Computed values

r2SCAN+rVV10 run on BPSG with an atomic ratio B:P:Si = 3:2:14 (modeled as Si28B6P4O75), one CH4 molecule, at the bottleneck of one simulation cell, in a ring of 5 Si, 1 B, 1 P and 7 O atoms, centered 1.93 Å from the nearest atom of the unperturbed glass, shortest contact H–O 2.10 Å (remark: not checked against measurements; the glass is a bond-switching model) finished: overall permeation barrier along the optimal minimum-energy path (MEP) through the glass, referenced to the isolated gas species = 1.26 eV, migration barrier from the lowest-energy site to the highest saddle point on the most favorable path through the glass = 1.49 eV, change in the permeation barrier due to zero-point motion = 0.14 eV
r2SCAN+rVV10 run on NiSi2/Al0.75Sc0.25N/NiSi2 stack in short circuit ((0001)-oriented wurtzite film, Si-terminated (111) electrodes), 8 cation planes thick, ordered alloy with zigzag chains of the rarer cation, fluorite-type NiSi2 strained to fit the film, abrupt single-domain model, planes counted from the interface that the polarization points away from (remark: not checked against measurements) finished: electronic density of states D(E_F) in cation layer 1 = 0.0040 per eV per cation, electronic density of states D(E_F) in cation layer 2 = 0.0011 per eV per cation, electronic density of states D(E_F) in cation layer 3 = 0.00011 per eV per cation, electronic density of states D(E_F) in cation layer 4 = 2.5e-05 per eV per cation, electronic density of states D(E_F) in cation layer 5 = 5.2e-05 per eV per cation, electronic density of states D(E_F) in cation layer 6 = 0.00030 per eV per cation
PBEsol ΔSCF on r2SCAN geometries run on 4H-SiC, Ru substituting for Si, 4H polytype, charge 0, on the Si site with 4 C at 1.89 to 1.90 Å, atom: Si with 4 C at 1.88 to 1.89 Å, 3.1 Å from the defect (remark: such values missed their lab check; the frozen core may make Si's shifts 10 to 20% too large) finished: Si 2p core-level shift relative to the same site in the perfect crystal = -0.12 eV, Si 2p binding energy minus its site-averaged value in the defect-free lattice = -0.10 eV
rev-vdW-DF2 run on reaction of adsorbed cyclo[C(CHCH3)CHCHCHCH] with adsorbed O to adsorbed cyclo[C(CHCH2)CHCHCHCH] and OH on Co(0001) (remark: not checked against measurements) finished: reaction energy at infinite separation of the adsorbed species = -0.03 eV
r²SCAN run on amorphous Ga2O3 (a-Ga2O3), Ga atom (bonded to 4 O; 3.79 Å from the defect) at an O vacancy (charge +2; the missing O was bonded to 3 Ga; nearest metals Ga at 2.2 Å, Ga at 2.3 Å, Ga at 2.7 Å, Ga at 3.3 Å and Ga at 3.8 Å) (remark: such values missed their lab check; a learned potential made the glass) finished: ⁷¹Ga quadrupolar coupling constant C_Q = 30.2 MHz, EFG asymmetry parameter η = 0.85
ωB97M-V//ωB97X-D3(BJ) run on the gas-phase dissociative electron attachment e⁻ + BMe2(PH3) → BMe(PH3) + CH3⁻ (remark: not checked against measurements; a ground state's spin is unsure) finished: thermodynamic threshold (T = 0 K) = 3.93 eV
transition-state theory on RPBE//r2SCAN+rVV10 run on α-cristobalite SiO2(101) with 4.9 Q3 silanols (single Si-OH) per nm², reaction O-AlEt2* → O-Al(CH2CH2)* + C2H6 (hydrogen transfer between ligands; following O-H* + AlEt3 → O-AlEt2* + C2H6; the grafted Al is bonded to one O and one OH of the surface), surface supercell of 1.63 nm² (remark: not checked against measurements; a lower path may exist) finished: log10(k/s⁻¹) at 100 °C = -25.6, log10(k/s⁻¹) at 200 °C = -17.5, log10(k/s⁻¹) at 300 °C = -12.1, log10(k/s⁻¹) at 400 °C = -8.4
rev-vdW-DF2 run on SiH2CH3 adsorbed on the Si-terminated Mo5Si3(110) surface (remark: this method missed its lab check) finished: formation energy relative to CH4(g), SiH4(g) and H2(g) = -1.16 eV
PBE0-D3(BJ)//ωB97X-D3(BJ) run on bimolecular gas-phase exchange NbF5 + SiCl4 → NbClF4 + SiCl3F (remark: not checked against measurements) finished: ΔH_r(T = 298 K) = -20.5 kJ mol⁻¹
r2SCAN+rVV10 run on amorphous WO3 with 4.1 OH per nm² (a model of tungsten's native oxide), carrying the product of O-H* + MoO2Cl2 → O-MoO2Cl* + HCl, reaction MoO2Cl* + H2 → MoHOCl(OH)*, supercell area of 1.46 nm² (remark: one patch of a glass that a learned potential made; the precursor's own reaction is doubtful) finished: H–O separation at the saddle point for the bond that forms = 1.24 angstrom, Mo–H separation at the saddle point for the bond that forms = 1.86 angstrom, interatomic H–H distance at the TS for a bond that breaks = 1.07 angstrom, lower bound on the imaginary frequency along the reaction coordinate at the transition state = 1516 cm⁻¹
r2SCAN ΔSCF on r2SCAN+rVV10 geometries run on clean amorphous InGaZnO4, In atom (in C6H15InN; bonded to 2 C and N, and to O of the surface) of reacted (3-dimethylaminopropyl)dimethylindium (split into C6H15InN (on O) and CH3 (on In)), adsorption density 0.86 nm⁻² (remark: its lab check passed, but had no case like this; one small patch, and a learned potential made the glass; other products may be lower) finished: In 3d5/2 binding energy shift relative to the substrate peak = 0.00 eV, initial-state contribution to the In 3d5/2 core-level shift relative to the substrate peak = -0.05 eV, final-state term of ΔE_B(In 3d5/2) relative to the substrate peak = 0.05 eV
PBEsol (partly with r2SCAN force constants) + T-matrix and Boltzmann transport run on rutile GeO2 (P42/mnm, tetragonal), Al substituting for Ge, q = -1, defect density 1×10²⁰ cm⁻³, without phonon-carrier scattering, orientational average (remark: the same calculation in r2SCAN missed its lab check on dopants that give free carriers) finished: phonon thermal conductivity at room temperature with the defect's mass mismatch but unchanged force constants = 42.3 W m-1 K-1
HISS run on chlorine incorporated in place of oxygen in an amorphous oxide of In, Ga and Zn in the atomic ratio 2:2:1, O position with first-shell In at 2.04, 2.06, 2.07 Å in the undefected host, E_F at the CB minimum, (1/2)Cl2 and (1/2)O2 as energy references (remark: a learned potential made the glass; not checked against measurements; one site in one model) finished: defect formation energy, q = +1 = 3.26 eV, defect formation energy, q = -1 = 3.78 eV
optB88-vdW//r2SCAN+rVV10 run on a-HfO2 with an OH site density of 6.7 sites/nm², reaction O-H* + Hf(NEtMe)4 → O-Hf(NEtMe)3* + HNEtMe (Hf(NEtMe)4 = tetrakis(ethylmethylamido)hafnium) at a full inhibitor layer of bis(dimethylamino)dimethylsilane (bound by SiMe2(NMe2)2 + H* → SiC4H12N* + C2H7N; 1.7 per nm²), less one molecule per cell,, supercell area of 1.19 nm² (remark: not checked against measurements; crowded by its periodic images; one patch of a glass that a learned potential made; other bonds change too) finished: surface reaction barrier starting from the adsorbed state = 0.16 eV
r²SCAN run on diamond cubic Si (Fd-3m), Se on Si's site next to a vacancy of Si, net spin 2 μB at charge 0 and 1 μB at charge -1 (remark: the spin is unsure; one charge would lose its carrier to a band; this method missed its lab check) finished: E(0/−) - E_VBM = 0.82 eV, E_CBM - E(0/−) = -0.04 eV
HSE run on ferroelectric LiNbO3, Ge substituting for Nb, Δμ_i = 0 for all elements, relative to the elemental phases (remark: a hybrid suits this metal reservoir poorly; not checked against measurements) finished: formation energy with the Fermi level at midgap = 5.36 eV, lowest-formation-energy charge state at midgap = -1 e, formation energy (charge +3, Fermi level at VBM) = 1.91 eV, formation energy (charge -1, Fermi level at VBM) = 7.98 eV